Compound, Space group, System, Functional, True compressive stress (at 0.8% compressive strain) [GPa], True compressive stress (at 2% compressive strain) [GPa], True compressive stress (at 4% compressive strain) [GPa], True compressive stress (at 6% compressive strain) [GPa], True compressive stress (at 8% compressive strain) [GPa], True compressive stress (at 10% compressive strain) [GPa]
AlAs, F-43m, "in compression along [110], other stresses relaxed", r2SCAN, 0.96, 2.47, 5.16, 8.11, 11.4, 14.9